DFT results

r²SCAN run on Ga5N2As3 [#5], neutral N vacancy, 30-atom cell, chemical potentials of the pure elements finished: defect formation enthalpy ΔH_f = 2.31 eV
MACE-MPA-0 (machine-learned potential) run on Rh3MgB [#38], neutral interstitial B, 30-atom cell, chemical potentials of the pure elements finished: defect formation enthalpy ΔH_f = -0.37 eV
SOGGA run on Ga5AlAs3Sb3 [Pm], neutral Al-on-As antisite (site 2 of 3), 24-atom cell, from the pure elements (remark: doubtful: it includes the strain energy of another functional's geometry) finished: defect formation enthalpy ΔH_f = 1.83 eV
r²SCAN run on CoPSe [#198], neutral Co antisite on the Se site, 48-atom cell, chemical potentials of the pure elements finished: defect formation enthalpy ΔH_f = 3.47 eV